{"formula": "cubic Mn2CoSn", "sg": "F-43m, #216", "case": "(111)-plane biaxial strain: +2%", "xc": "r²SCAN", "DOS within ~0.2 eV of EF [states/eV per atom]": 0.185, "average Fermi velocity [10⁵ m/s]": 9.080, "total energy per atom referenced to zero strain [meV/atom]": 9.413, "average in-plane stress (tensile positive) [GPa]": 5.038}